Computed values

Calculations on Rb3(B12H12)I [R-3m] with GW (G0W0@r²SCAN) yield a theoretical least direct gap of 7.41 eV, a quasiparticle weight at valence top of 0.82, a quasiparticle weight at conduction bottom of 0.86, a theoretical band gap with spin-orbit coupling of 7.13 eV and a theoretical least direct gap with spin-orbit coupling of 7.17 eV.
With DFT-r2SCAN, we obtain for La4IrGa12 [Im-3m] a volume of 20 Å³ per atom.
Calculations on Tb2AuAl6Si4 [R-3m] with DFT-r2SCAN yield a nearest neighbours (Al–Si) of 2.50 Å, a nearest neighbours (Au–Al) of 2.55 Å and a nearest neighbours (Tb–Si) of 2.97 Å.
Calculations on Eu3NbO7 [P-1] with DFT-r2SCAN yield a mean electron effective mass of 47.00 electron masses.